First-principles data

At the PBE level, Ti2HfSnS8 (space group C222) (remark: doubtful: the cell and its end members may not have kept one structure) shows an energy of mixing ΔE_mix (reference states: TiSnS4 and TiHfS4, both in space group I-4m2) of 4.905 meV atom⁻¹.